Task: estimate the RPBE result for the Ta atom occupying one Al site at a Σ11 (113)/[1-10] symmetric tilt grain boundary in Cu3Au-type Al<sub>3</sub>Sc (Γ = 1/1.11 atoms/nm²) (remark: not checked against measurements).
Answer: lowest segregation energy, referenced to a substitutional site in bulk Al<sub>3</sub>Sc (negative values favour segregation) -0.24 eV

Task: estimate the rev-vdW-DF2//r²SCAN+rVV10 result for C2H6 adsorbed on bare monoclinic HfO2(001) (coverage 0.95 per nm², intact) (remark: the surface is metastable, as it has a lower form).
Answer: energy of adsorption, negative when adsorption is favorable -0.28 eV

Task: estimate the r²SCAN result for an O atom (bonded to 2 Ga at 1.78 to 1.80 Å) in amorphous In-Ga-Zn-O (In:Ga:Zn = 1:4:1) (defect-free quenched configuration #6) (remark: such values missed their lab check; a learned potential made the glass).
Answer: ¹⁷O C_Q -5.29 MHz and quadrupolar asymmetry 0.55

Q: What does r²SCAN+rVV10 give for 2-atom Fe nucleus on a Ta(110) substrate (lowest-energy isomer identified, without surface reaction) (remark: this method missed its lab check)?
A: The E<sub>b</sub> = [n E<sub>adatom</sub>/slab − E<sub>cluster</sub>/slab − (n − 1) E<sub>slab</sub>]/n is 0.08 eV, the E_(N−1) + E<sub>1</sub> − E<sub>N</sub> (adsorbed clusters and isolated adatom) is 0.16 eV, the E<sub>form</sub> per atom (vs. bulk metal) is 0.44 eV and the cluster binding energy per atom with respect to atoms in vacuum (> 0 if bound) is 4.44 eV.